Calculated properties

r²SCAN run on tungsten disilicide (space group #139), Au_{i} defect (remark: not checked against measurements; may not be converged with the cell's size) finished: solution energy (against bulk Au) = 6.55 eV
r²SCAN+rVV10 run on vacancy of Se in free-standing monolayer PdSe2 (pentagonal) (remark: such values missed their lab check) finished: transition level above valence band (+1/0) = -0.29 eV, transition level below conduction band (+1/0) = 1.90 eV, transition level relative to the vacuum level (+1/0) = -5.90 eV, transition level above valence band (0/-1) = 1.54 eV, transition level below conduction band (0/-1) = 0.07 eV, transition level relative to the vacuum level (0/-1) = -4.08 eV
harmonic transition-state theory on RPBE//rev-vdW-DF2 run on decomposition of CHNH2* into NH2* + CH* on the Si-terminated (021) facet of TiSi2 in the C49 structure (cell axes a < c < b) finished: log10 of the forward rate constant in s⁻¹ (200 °C) = 3.0, log10 of the forward rate constant in s⁻¹ (300 °C) = 4.8, log10 of the forward rate constant in s⁻¹ (400 °C) = 6.1, log10 of the backward rate constant in s⁻¹ (300 °C, per site at unit coverages) = -9.8
r²SCAN molecular dynamics run on bare W(100) slab, one impact of a neutral 8 eV He atom, incident along the normal, on a line that passes 1.46 Å from W at the top and 1.59 Å from W at the top, slab at 0 K (remark: one trajectory, not a mean) finished: kinetic energy of the atoms that stay (at the run's end, after 119 fs) = 0.33 eV, gain in potential energy (at the run's end, after 119 fs) = 0.37 eV, energy carried off by the damping that stands for the surrounding solid (at the run's end, after 119 fs) = 0.04 eV
r²SCAN-D4/SMD//B3LYP-D4 with no outer waters run on the aqueous conversion of [Bi(NH3)3(H2O)3]³⁺ (roughly octahedral, singlet) to [Bi(NH3)3(H2O)5]³⁺ (dodecahedral, singlet), balanced by liquid water (remark: not checked against measurements) finished: standard Gibbs energy change at 25 °C = 3.0 kJ/mol
rev-vdW-DF2 run on otherwise H-covered Si(110), band of the torsion of SiH bonded to Ge (mixed with the bend of H bonded to two Si; one mode per cell) at the reacting site after the step SiH3* → SiH* + H2(g) (at two bonded surface atoms (Ge-SiH3 and Ge-H)), 1.3 nm² cell (remark: the product may have lower forms) finished: harmonic wavenumber = 517 cm-1
r²SCAN+rVV10 run on AlHMe2 adsorbed on amorphous SiO2 with 4.1 OH per nm², coverage 0.69 per nm², intact (remark: one small patch, and a learned potential made the glass; the surface is metastable, as it has a lower form; at best metastable, as a reacted form is lower in r2SCAN+rVV10) finished: deformation energy of the surface = 0.22 eV, deformation energy of the adsorbate = 0.26 eV, interaction energy of the deformed adsorbate and surface = -1.84 eV, nonlocal dispersion term of the adsorption energy = -0.19 eV
PBEsol run on metal–insulator–metal stack of a-SiO2 between TiN(001) electrodes, with 1.7 more O atoms per nm², interface-2 (remark: one small model of the interface; the same calculation in HSE06 failed its lab check) finished: electron barrier from the Fermi level to the oxide's CBM = 2.30 eV
r²SCAN run on amorphous oxide with a metal composition of In:Ga:Zn = 3:1:1, Zn atom (bonded to 3 O; to 4 O without the defect; 2.06 Å from the defect) at an O vacancy (charge 0; the missing O was bonded to 2 In and 2 Zn; nearest metals In at 1.8 Å, Zn at 2.0 Å, Zn at 2.1 Å, In at 2.4 Å and Zn at 3.2 Å) (remark: such values missed their lab check; a learned potential made the glass) finished: quadrupole coupling C_Q of ⁶⁷Zn = 24.4 MHz, field-gradient asymmetry η = 0.51
ωB97X-D3(BJ) run on gas-phase reaction between WO2Cl2 and NH3 yielding the addition product W(NH2O)(OH)Cl2 finished: reaction entropy at 298 K and 1 bar = -128.3 J/(mol K), zero-point contribution to the reaction enthalpy = 12.0 kJ/mol
r²SCAN on r²SCAN+rVV10 geometries run on clean (0001) surface of ruthenium, C atom (in C8H8O2Ru; bonded to 2 H and 2 C; one of 2 alike) of reacted tricarbonyl(1,3-cyclohexadiene)ruthenium (split into C8H8O2Ru (on Ru) and CO (on Ru)), at a coverage of 0.99/nm² (remark: other products may be lower; a charge-transfer final state, so the main line may lie higher) finished: Bader charge of C (with the core hole, counting its charge) = -1.05 e, adsorbate's gain of Bader electrons with the core hole (which overstates the charge transfer) = 0.73
B2GP-PLYP-D3(BJ)//ωB97X-D3(BJ) run on the gas-phase dissociative electron attachment e⁻ + HfCp(NH2)3 → Hf(NH2)3⁻ + Cp (remark: not checked against measurements) finished: thermochemical threshold energy at 0 K = 4.18 eV
r²SCAN ΔSCF on r²SCAN+rVV10 geometries run on bare Pnma-NiSi(010) (shortest cell edge along b), surface Ni atom (bonded to 4 Si, and to C of the adsorbate; level with the adsorbate-free surface's top heavy atom) beside reacted CF3COOH (split into OH (on Si) and C2F3O (on Ni and Si)), at a coverage of 0.89/nm² (remark: its lab check passed, but had no case like this; the thin slab distorts; the surface is metastable, as it has a lower form; its calibration, in a metal, may not carry over; other products may be lower) finished: core-level Ni 2p3/2 binding energy (from the Fermi level, calibrated to one measured line) = 853.04 eV
r²SCAN run on tantalum nitride (space group #189), H_{i} defect, ground-state configuration, H adjacent to 4 Ta and 6 N finished: shortest H-Ta distance = 1.94 Å, shortest H-N distance = 2.31 Å, distance of H from the nearest ideal Ta site = 1.90 Å
transition-state theory with Eckart tunneling on PW6B95-D3(BJ)//ωB97X-D3(BJ) run on gas-phase abstraction pathway from CrO2Cl2 + H to CrO2Cl + HCl (remark: not checked against measurements) finished: log10 of the rate constant in cm³ molecule⁻¹ s⁻¹ (100 °C, high-pressure limit) = -11.3, log10 of the rate constant in cm³ molecule⁻¹ s⁻¹ (200 °C, high-pressure limit) = -11.1, log10 of the rate constant in cm³ molecule⁻¹ s⁻¹ (300 °C, high-pressure limit) = -10.9, log10 of the rate constant in cm³ molecule⁻¹ s⁻¹ (400 °C, high-pressure limit) = -10.7
r²SCAN-D4//PBE0-D3(BJ) run on the gas-phase reaction Cu(hfac)(vtms) + H2 → CuH(vtms) + Hhfac, hfac: hexafluoroacetylacetonato, vtms: vinyltrimethylsilane (remark: not checked against measurements) finished: reaction enthalpy at 298 K = 184.0 kJ/mol
CCSD(T)//PBE0-D3(BJ) run on the gas-phase reaction ZrCl3(NiPr2) → ZrCl3 + NiPr2 (remark: not checked against measurements) finished: bond dissociation enthalpy at 298 K = 392.8 kJ/mol
optB88-vdW//rev-vdW-DF2 run on CH2C(O)O on Mo(111) (remark: the same calculation in rev-vdW-DF2 missed its lab check) finished: formation energy (against CH4(g), H2O(g) and H2(g)) = 0.06 eV
r²SCAN run on planar-constrained hexagonal h-AlN with 33.3% of the cations replaced by Lu, lattice-matched in plane to wurtzite (0001), biaxially strained by -2%, one SQS supercell (Al32Lu16N48) (remark: not checked against measurements) finished: energy relative to the wurtzite film = 458.8 meV per formula unit
PBEsol run on Al-substituted m-phase ZrO2 (P21/c) with an Al cation fraction of 6.25% and a compensating O-vacancy fraction of 1.56%, zero external stress, random alloy modelled by one Zr30Al2O63 SQS (remark: not checked against measurements) finished: energy relative to the polar Pca21 phase = -45.3 meV per formula unit
r²SCAN-D4//ωB97X-D3(BJ) run on dissociative electron capture by gaseous POBr2 to give POBr + Br⁻ (remark: not checked against measurements) finished: thermochemical threshold energy at 0 K = -1.90 eV
r²SCAN+rVV10 run on an O vacancy near the interface of Al2O3 on Si(001), 0.2 Å into the amorphous Al2O3 from interface 1, the upper (001) face of Si against Al2O3, total charge 0, reaction: among the atoms of the O vacancy + H2, a step that breaks Si-Si, Al-O, O-Al, O-Al and H-H and forms Si-H, Si-H, Si-H and Al-H (remark: one path at one site in one model; a more direct path may be much lower; not checked against measurements) finished: energy of the transition state relative to the neutral site alone and H2 in the gas = 1.87 eV
B2GP-PLYP-D3(BJ)//ωB97X-D3(BJ) run on gaseous FeF(CO)3, name: tricarbonylfluoroiron (remark: a ground state's spin is unsure; spin-contaminated) finished: electronic energy of the doublet relative to the quartet = 0.43 eV
r²SCAN-D4/SMD//B3LYP-D4 run on Ge–Si bond cleavage in Ge(SiH3)(OH)2-SiH3 (SiGe cluster model) by HF2⁻ and NH4⁺ in aqueous solution, associative route in 1 M pre-associated etchant with 3 extra explicit solvent waters (remark: this method missed its lab check) finished: Gibbs energy of the product complex relative to the separated reactants (25 °C) = -23.8 kJ/mol